Calculated properties

Within r2SCAN + spin-orbit coupling, Rb2BaZn2O4 in #12 is found to have a magnitude of the valence-band spin splitting of 0.00 meV, a spin-splitting parameter α of the valence band of 0.00 eV Å, an energy separation of the spin-split conduction bands of 0.00 meV and a conduction-band spin-splitting constant α of 0.00 eV Å. Ba2InGa2Sb4 in #12 was studied in r2SCAN+rVV10, where its bulk modulus equals 38 GPa.